Simulation summary

K₂ReF₆ [Fm3̄m] | GGA-PBE | magnetic moment: 0.0 μB/atom
AgTaF₆ [P4₂/mcm] | HSE | magnetic moment: 0.0 μB/atom
Rh₃B [Pnma] | r²SCAN | magnetic moment: 0.0 μB/atom
MgCd(N3)4 [I-4] | r²SCAN | magnetic moment: 0.0 μB/atom